Calculated properties

FeCoNiPt (Pmmm) by AM05 (remark: doubtful: it includes the strain energy of another functional's geometry) → E_mix (ref. FeCoNi₂ and FeCoPt₂, both P4/mmm) -16.18 meV atom⁻¹